DFT results

Formula	Functional	Remark	Distance to the closest Pt atom at the transition state for the easiest surface hop [angstrom]	Vertical distance above the clean surface's outermost atom at the saddle of the minimum-barrier hop [angstrom]	Bader charge at the saddle point of the lowest-barrier hop [e]	abs(μ_spin) on the adatom (Hirshfeld, easiest-hop saddle) [μ_B]
adsorbed Ir monomer on Pt(111) stretched biaxially by 1.5%	DFT (PBEsol)	functionals disagree on its spin	2.40	1.66	0.10	0.94